Compound, Space group, System, Theory, Remark, Result
(001) orthorhombic yttrium iridium platinum silicide Y₂IrPtSi₄ surface, #38, terminated by Y over Si, r²SCAN, -, electron work function 2.37 eV
(101̄2) trigonal SnCaTeO₆ surface, #163, "terminated by 2 O over O, from the bulk band edges", HSE, -, VBM depth below vacuum 8.79 eV
(111̄) monoclinic Ca₅B₃O₉F surface, #8, "terminated by Ca over O and, on the other side, terminated by Ca₂OF over O", r²SCAN, -, average surface energy of the two slab faces 0.90 J m⁻²; bulk CBM minus lowest unoccupied surface-state energy 1.00 eV; azimuthally averaged mean surface stress (tensile > 0) -0.1 N/m
rhombohedral Ga₄CdP₄S, #160, "cobalt atom occupying a gallium lattice site (Co_{Ga}), Wyckoff position 3a (0, 0, 0.2)", HSE, -, (-/2-) charge transition level above the VBM 2.16 eV; (-/2-) charge transition level below the CBM 0.20 eV
defect chalcopyrite zinc gallium selenide, #82, gallium on the zinc site (Ga_{Zn}), DD-RSH-CAM, further charges may be stable, (+/-) charge transition level above the VBM 2.84 eV; (+/-) charge transition level below the CBM 0.15 eV
MgGeN2, Cm, interstitial N, r²SCAN with HSE06 band edges, -, N_unpaired (q = +2) 1; N_unpaired (q = +1) 2; N_unpaired (q = 0) 1; N_unpaired (q = -1) 0.00
c-zirconium(IV) nitride, #220, aluminum atom occupying a zirconium lattice site (Al_{Zr}), HSE, -, (+/-) charge transition level above the VBM 0.27 eV; (+/-) charge transition level below the CBM 1.30 eV
(111̄) monoclinic Cu₂SiTe₃ surface, #9, "terminated by 2 Cu over Te, from the bulk band edges", r²SCAN+rVV10, -, EA 4.30 eV
tetragonal TaNdNaKO₅, #129, manganese atom occupying a tantalum lattice site (Mn_{Ta}), r²SCAN with HSE06 band edges, further charges may be stable; 4f levels left out, (+/0) charge transition level above the VBM 1.22 eV; donor ionization energy (+/0) 3.76 eV; acceptor ionization energy (0/-) 2.03 eV; (0/-) charge transition level below the CBM 2.94 eV; (-/2-) charge transition level above the VBM 3.82 eV; (-/2-) charge transition level below the CBM 1.15 eV
double perovskite SmSr₂SbO₆, -, "strontium on the samarium site (Sr_{Sm}), at the allowed chemical potentials that minimize its formation energy", r²SCAN with HSE06 band edges, -, energy of formation for net charge +1 with the electron chemical potential at the VBM 1.18 eV; energy of formation for net charge 0 with the electron chemical potential at the VBM 1.23 eV; energy of formation for net charge -1 with the electron chemical potential at the VBM 2.37 eV
(101̄0) hexagonal Zr-Co-Sn compound ZrCoSn surface, #189, "terminated by ZrCoSn over Sn and, on the other side, terminated by Sn over Co", r²SCAN, -, average surface energy of the two slab faces 1.76 J m⁻²; azimuthally averaged mean surface stress (tensile > 0) 2.0 N/m
(101) tetragonal SCBO surface, #140, "terminated by O over Cu, from the bulk band edges", HSE, -, EA 2.44 eV